Simulation summary

formula	symmetry	system	method	result
HfVO4	-	film with its surfaces parallel to the (001) planes, ~10 Å thick ({110} of the parent tetragonal lattice), outermost O replaced by Se	HISS	largest single-site spin moment (m_max) 1.613 Bohr magnetons
orthorhombic TiIrGe	Pnma	(010)-oriented surface, thickness t = 3.9 Å	PBEsol	WF 4.5 eV